Computed values

Q: What does r²SCAN with HSE06 band edges give for O on P's site in InAlP2 (space group P-4m2) (in the growth that favours it most) (remark: further charges may be stable)?
A: The formation energy with Fermi level in mid gap is 2.66 eV.